Computed values

compound, symmetry, method, "electrons per atom (filled shells, Te 5s)", "band centre from the valence band top (filled shells, Te 5s) [eV]", "electrons per atom (filled shells, Te 5p)", "band centre from the valence band top (filled shells, Te 5p) [eV]"
rhombohedral Sr4Pb3SnTe8, #166, r2SCAN+rVV10, 1.8, -10.43, 4.9, -1.76